Simulation summary

monoclinic Sr2Ru2Ge2N (space group C2/m)
functional: r²SCAN
C46: 4.8 GPa